Calculated properties

scalar-relativistic Hartree-Fock gives the Ru–Pb pair (neutral atoms, isolated) (lowest electronic state found, classical scattering by the repulsive part of the potential, by centre-of-mass energy) (remark: not checked against measurements) a MTCS at 100 eV of 5.86 Å², a MTCS at 300 eV of 3.74 Å², a MTCS at 1000 eV of 2.13 Å² and a MTCS at 3000 eV of 1.20 Å².
scalar-relativistic ωB97M-V gives the Li–Ba pair (neutral atoms, isolated) (lowest electronic state found, classical scattering by the repulsive part of the potential, by centre-of-mass energy) (remark: not checked against measurements) a MTCS at 100 eV of 2.54 Å², a MTCS at 300 eV of 1.28 Å², a MTCS at 1000 eV of 0.531 Å² and a MTCS at 3000 eV of 0.209 Å².
scalar-relativistic Hartree-Fock gives the He–Cr pair (neutral atoms, isolated) (lowest electronic state found, classical scattering by the repulsive part of the potential, by centre-of-mass energy) (remark: not checked against measurements) a MTCS at 100 eV of 1.25 Å², a MTCS at 300 eV of 0.575 Å², a MTCS at 1000 eV of 0.221 Å² and a MTCS at 3000 eV of 0.0723 Å².
scalar-relativistic ωB97M-V gives an isolated pair of neutral Be and Co atoms (lowest electronic state found, classical scattering by the repulsive part of the potential, by centre-of-mass energy) (remark: not checked against measurements) a MTCS at 100 eV of 1.61 Å², a MTCS at 300 eV of 0.876 Å², a MTCS at 1000 eV of 0.369 Å² and a MTCS at 3000 eV of 0.147 Å².
scalar-relativistic ωB97M-V gives an isolated pair of neutral Cl and As atoms (lowest electronic state found, classical scattering by the repulsive part of the potential, by centre-of-mass energy) (remark: not checked against measurements) a MTCS at 100 eV of 3.68 Å², a MTCS at 300 eV of 2.13 Å², a MTCS at 1000 eV of 1.06 Å² and a MTCS at 3000 eV of 0.508 Å².
scalar-relativistic PBE0 gives the Xe–Ir pair (neutral atoms, isolated) (lowest electronic state found, classical scattering by the repulsive part of the potential, by centre-of-mass energy) (remark: not checked against measurements) a MTCS at 100 eV of 5.78 Å², a MTCS at 300 eV of 3.84 Å², a MTCS at 1000 eV of 2.23 Å² and a MTCS at 3000 eV of 1.25 Å².
scalar-relativistic MP2 predicts that the H–Cu pair (neutral atoms, isolated) (lowest electronic state found, classical scattering by the repulsive part of the potential, by centre-of-mass energy) (remark: not checked against measurements) has a MTCS at 100 eV of 0.717 Å², a MTCS at 300 eV of 0.341 Å², a MTCS at 1000 eV of 0.125 Å² and a MTCS at 3000 eV of 0.0379 Å².
scalar-relativistic PBE0 predicts that the He–La pair (neutral atoms, isolated) (lowest electronic state found, classical scattering by the repulsive part of the potential, by centre-of-mass energy) (remark: not checked against measurements) has a MTCS at 100 eV of 1.96 Å², a MTCS at 300 eV of 0.990 Å², a MTCS at 1000 eV of 0.393 Å² and a MTCS at 3000 eV of 0.148 Å².
scalar-relativistic CCSD(T) gives the Cl–Y pair (neutral atoms, isolated) (lowest electronic state found, classical scattering by the repulsive part of the potential, by centre-of-mass energy) (remark: not checked against measurements; less sure, as one determinant describes the pair poorly) a MTCS at 100 eV of 4.20 Å², a MTCS at 300 eV of 2.48 Å², a MTCS at 1000 eV of 1.19 Å² and a MTCS at 3000 eV of 0.569 Å².
scalar-relativistic r2SCAN gives an isolated pair of neutral Se and Pd atoms (lowest electronic state found, classical scattering by the repulsive part of the potential, by centre-of-mass energy) (remark: not checked against measurements) a MTCS at 100 eV of 4.43 Å², a MTCS at 300 eV of 2.92 Å², a MTCS at 1000 eV of 1.61 Å² and a MTCS at 3000 eV of 0.846 Å².
scalar-relativistic ωB97M-V predicts that an isolated pair of neutral In and Au atoms (lowest electronic state found, classical scattering by the repulsive part of the potential, by centre-of-mass energy) (remark: not checked against measurements) has a MTCS at 100 eV of 5.78 Å², a MTCS at 300 eV of 3.79 Å², a MTCS at 1000 eV of 2.17 Å² and a MTCS at 3000 eV of 1.22 Å².
scalar-relativistic ωB97M-V gives an isolated pair of neutral Nb and Os atoms (lowest electronic state found, classical scattering by the repulsive part of the potential, by centre-of-mass energy) (remark: not checked against measurements) a MTCS at 100 eV of 4.69 Å², a MTCS at 300 eV of 3.23 Å², a MTCS at 1000 eV of 1.93 Å² and a MTCS at 3000 eV of 1.08 Å².